Formula  Symmetry  Case  Functional  Density of states within about 0.4 eV of the Fermi level [states/eV per atom]
Ca3PdGe3  Cmcm  neutral C interstitial defect (C_i), 28-site supercell  MS-B86bl  0.329